First-principles data

We ran PBE on a neutral vacancy on the indium sublattice (V_In) (site 1 of 2) in In2AlP3 (P3m1) (24-atom simulation cell, with respect to the elemental phases) (remark: doubtful) and found that its formation energy is 3.96 eV.
When the (010) surface of Mn2CoNiP2 (P21/m) (6.8 Å film) is calculated with revPBE, the electronic density of states near the Fermi level (within about 0.2 eV) is 0.679 states/eV per atom, the spin polarisation near the Fermi level is -9.90 % and the largest single-site spin moment (m_max) is 3.337 μB.
We ran EAM (force field) on D03 Cu3Al and found that its V/N is 11.3 Å^3/atom.
We ran PBEsol on carbon replacing nitrogen (C_N) (site 3 of 4) in Al2TaNbN4O2 (P1) (substituted fraction x = 1/12) and found that its lattice parameter a is 5.430 Å, its lattice parameter b is 5.816 Å, its lattice parameter c is 5.823 Å, its mean dopant-site bond length (CN = 3) is 2.022 Å and its lattice volume change on a per-atom basis is 1.144 %.
We ran r2SCAN+rVV10 on a neutral Se-on-Sn antisite in TiSnS3Se (P3m1) (24-atom cell, from the pure elements) (remark: doubtful: it includes the strain energy of another functional's geometry) and found that its formation energy is 2.44 eV.
When the (001) facet of V4GaS8 (F-43m) (4.8 Å thick) is calculated with PBEsol, the valence band maximum below the vacuum level is 5.24 eV.
We ran PBE on In3GaAl2As2Sb4 (Cm) and found that its calculated band gap Eg is 0.00 eV.
We ran PBEsol on a neutral hafnium-on-zirconium antisite (Hf_Zr) in Hf3ZrO8 (I-42m) (48-atom simulation cell, with respect to the elemental phases) (remark: doubtful: it includes the strain energy of another functional's geometry) and found that its formation energy is -0.28 eV.